First-principles data

LaNiO2 in P4/mmm, tetragonal, at 10 GPa by HSE06 -> calculated band gap 0.00 eV
In6AlGaP8 in Amm2, orthorhombic by PBEsol -> mean electron mass 0.08 m_e
Nb5Ir in C2/m by PBEsol (remark: without LO-TO splitting) -> top optical phonon 250 cm-1
Sc3FeO6 in Cmc2_1, orthorhombic, spins ferromagnetic by MS0 -> largest spin moment on one atom 3.962 μB
Rb3MnCl5 in I4/mcm, on the lattice of Cs3MnCl5 by PBEsol+DMFT -> calculated band gap 5.24 eV
SrPdSn2 in Pnma by r2SCAN (remark: doubtful) -> density of states within about 0.4 eV of the Fermi level 0.372 states/eV per atom
ordered Zr0.5Hf0.5Ga2 in P6/mmm, hexagonal by r2SCAN -> energy of formation -0.48 eV/atom
Pd5AuSn3 in P6_3/mcm, hexagonal, at 5 GPa by r2SCAN -> lattice constant a 7.880 Å, lattice constant c 5.564 Å, density 12.04 g/cm³, mean distance to the nearest neighbour 2.665 Å, shortest distance from Pd to its first shell of neighbours 2.610 Å, longest distance from Pd to its first shell of neighbours 3.087 Å
Nb2PtPd3 in Pmm2, orthorhombic, +0.75% biaxial strain in the (100) plane by PET-OMAD-S (machine-learned potential) -> energy relative to the unstrained cell 1.836 meV/atom, mean in-plane stress, positive in tension 2.548 GPa
Cs2FeBrF6 in I4/mmm, tetragonal, +1.2% uniaxial strain along [110] by r2SCAN -> volume 20.1 Å³/atom
Np in P4/nmm, +1% biaxial strain in the (001) plane by r2SCAN -> lattice constant a 4.616 Å, lattice constant c 3.445 Å, density 21.45 g/cm³, mean distance to the nearest neighbour 2.537 Å, shortest distance from Np to its first shell of neighbours 2.537 Å, longest distance from Np to its first shell of neighbours 2.537 Å; vs experimental value: unstrained Np (β (Ad), P4/nmm): a = 4.9, c = 3.39 Å (form stable at 278-540 C); unstrained Np (β, tetragonal, P4/nmm): density 19.379 g/cm³
Sc5GaTe4 in I4/m, tetragonal, at 0.5 GPa by BEEF-vdW -> volume 25.1 Å³/atom
NbMo7 in P4/mmm, tetragonal, at 10 GPa by LDA -> density of states within about 0.2 eV of the Fermi level 0.541 states/eV per atom
NbZr2Ru4Ge2Si2 in Immm by HSE06 -> energy of formation -0.79 eV/atom
Fe5Ga2Si in I4/mmm, tetragonal, +1.5% biaxial strain in the (001) plane by PBEsol -> calculated band gap 0.00 eV
CuNi2In2 in P-3m1, trigonal, on the lattice of CuAu2In2 by r2SCAN -> calculated band gap 0.00 eV
Sb2Ga3As5 in Imm2 by r2SCAN -> volume 27.7 Å³/atom
InAl4BAs6 in Cm, monoclinic by r2SCAN+rVV10 (remark: doubtful: it includes the strain energy of another functional's geometry) -> energy of formation -0.34 eV/atom
magnesium hexafluorostannate (MgSnF6) in P312, trigonal by r2SCAN -> volume 12.4 Å³/atom
C6H6IP in P2_1/m, monoclinic, at 2 GPa by RS-DDH -> calculated smallest direct gap 4.559 eV
KNp2Te6 in Immm by LDA (remark: doubtful: the k-mesh, or the interpolation on it, may be too coarse) -> net moment 0.68 μB/atom
CoNi2Cd in P4/mmm, tetragonal by r2SCAN -> density of states within about 0.2 eV of the Fermi level 0.916 states/eV per atom, mean Fermi velocity 2.904 10⁵ m/s, spin polarisation near the Fermi level -68.30 %, shear modulus (Hill average) 56.40 GPa, Young's modulus (Hill average) 151.2 GPa, elastic constant C11 227.2 GPa
UPd5Al2 in I4/mmm, tetragonal, +2.25% biaxial strain in the (110) plane by PBEsol+SOC -> net moment 0.22 μB/atom
SnGeSe3 in P-31m, trigonal by rev-vdW-DF2 -> volume 26.0 Å³/atom
Sc4SnBiTe2 in P2/m by LDA (remark: doubtful: it includes the strain energy of another functional's geometry) -> energy of formation -1.01 eV/atom
UNCl in P4/nmm, +3% uniaxial strain along [001] by HSE06 -> net moment 0.67 μB/atom
SrHOCl in P6_3mc, hexagonal, +1.5% biaxial strain in the (11-20) plane by HSE06 -> lattice constant a 4.197 Å, lattice constant c 10.18 Å, density 3.035 g/cm³, mean distance to the nearest neighbour 1.825 Å, shortest distance from H to its first shell of neighbours 0.966 Å, longest distance from H to its first shell of neighbours 0.966 Å
Pb6SnS3Se4 in Cm, monoclinic by TM (remark: doubtful: so small a gap may close between the k-points) -> calculated band gap 0.09 eV
ZrTiNi2Si2 in P-4m2, on the lattice of ZrTiPt2Si2 by N12 -> calculated smallest direct gap 0.456 eV
Zr2TaC2 in C2/c, monoclinic by PBEsol -> volume 14.4 Å³/atom
UPd2Sn2 in I4/mmm, tetragonal by r2SCAN -> volume 22.3 Å³/atom
Zr6RuSi2 in P-62m, hexagonal by HSE06 -> energy of formation -0.63 eV/atom